Simulation summary

1. an extra S atom in amorphous TiN, in one cell, at the most stable site, with nearby atoms Ti 2.43, Ti 2.46, Ti 2.47, Ti 2.48, Ti 2.52, Ti 2.59 Å away, without zero-point energy: r²SCAN (remark: not checked against measurements; a site's energy may be too low, if the glass itself settled; a most stable site has a host atom moved to another place, and a lower one may have been missed; a learned potential made the glass) energy change per atom on dissolving from triplet S$_{2}$ gas into the most stable site -2.82 eV
2. excess nitrogen atom in a-W$_{64}$B$_{20}$N$_{16}$, averaged over supercells, no ZPE correction: RPBE on rescaled r2SCAN geometries (remark: not checked against measurements; a site's energy may be too low, if the glass itself settled; a most stable site has a host atom moved to another place, and a lower one may have been missed; a cell of the glass isn't fully settled; a learned potential made the glass) E$_{sol}$ (most stable site, per atom, vs. N$_{2}$ gas) -0.69 eV
3. excess chlorine atom in a-Mo$_{2}$C, averaged over supercells, no ZPE correction: PBEsol on rescaled r2SCAN geometries (remark: not checked against measurements; a site's energy may be too low, if the glass itself settled; a most stable site has a host atom moved to another place, and a lower one may have been missed; the glass itself settled at a site, which makes this unsure; a learned potential made the glass) E$_{sol}$ (most stable site, per atom, vs. Cl$_{2}$ gas) 0.60 eV
4. excess fluorine atom in a-Ti$_{37}$Al$_{27}$C$_{36}$, in one cell, at the most stable site, with nearby atoms Al 1.90, Ti 2.14, Ti 2.38 Å away, without zero-point energy: RPBE on rescaled r2SCAN geometries (remark: not checked against measurements; a site's energy may be too low, if the glass itself settled; a cell of the glass isn't fully settled; a most stable site has a host atom moved to another place, and a lower one may have been missed; a learned potential made the glass) E$_{sol}$ (most stable site, per atom, vs. F$_{2}$ gas) -3.62 eV